K$_{2}$Cu$_{2}$Ni$_{3}$AlO$_{12}$ (space group C2/m) by r2SCAN meta-GGA -> volume per atom 13.2 Å^3/atom
BaSrOTe (space group P4/nmm) by r2SCAN meta-GGA -> density 5.13 g cm⁻³, energy relative to the most stable decomposition products 49 meV atom⁻¹, cohesive energy per atom 4.73 eV atom⁻¹
CsK$_{3}$LaBi$_{3}$S$_{8}$ (space group R32) by r2SCAN meta-GGA -> volume per atom 29.3 Å^3/atom
YBi$_{2}$SbO$_{6}$ (space group P2/c) by r²SCAN+U -> ΔE$_{f}$ -2.07 eV atom⁻¹
MgHfO3 (space group R-3) by HSE06+D3 -> ΔE$_{f}$ -3.31 eV atom⁻¹
Fe11Cr(CO3)12 (space group P-1) by r²SCAN+U -> volume per atom 9.8 Å^3/atom
ordered Ta$_{0.5}$Nb$_{0.5}$ (space group Cmmm), (113) face by r2SCAN meta-GGA -> vacuum work function 3.87 eV
Sr5Ir4As4Br2F4 (space group I4/mmm) by r²SCAN+rVV10 -> ΔE$_{f}$ -2.13 eV atom⁻¹
Si$_{4}$O$_{7}$S$_{2}$ (space group C2/c) by r2SCAN meta-GGA -> incompressibility 28 GPa
Li$_{2}$PdGa (space group F-43m) by r2SCAN meta-GGA -> density 5.71 g cm⁻³, energy relative to the most stable decomposition products -22 meV atom⁻¹, cohesive energy per atom 3.06 eV atom⁻¹, electronic DOS g(E$_{F}$) 0.34 per eV per atom
Li$_{2}$Ti$_{3}$Si$_{3}$C (space group P6$_{3}$/mcm), face: (0 0 1) by r2SCAN meta-GGA -> contribution of {0001} to the surface area of the equilibrium crystal shape (ECS) 5 %
Mg$_{3}$In$_{4}$ (space group Cmmm) by r²SCAN+rVV10 -> volume per atom 22.9 Å^3/atom
ordered Ge$_{0.5}$Si$_{0.5}$ (space group Pnma), (100) face by r²SCAN+rVV10 -> IP 4.95 eV
HfTi$_{2}$Mo$_{3}$C$_{6}$ (space group P6$_{3}$22), (10-12) face by r2SCAN meta-GGA -> vacuum work function 3.94 eV
W3AlSi (space group P4/nmm), (001) surface, slab: large by RPBE -> RPBE ΔE$_{ads}$(*H) -0.05 eV
VO(AsO$_{4}$) (space group P4/n) by r²SCAN+rVV10 -> net magnetic moment μ 0.00 μB per atom